First-principles data

We ran SevenNet-l3i5 (machine-learned potential) on Fe4Co3 in R3 and found that its lowest ω_opt(Γ) (< 0 if imaginary) is 127.2 cm^-1.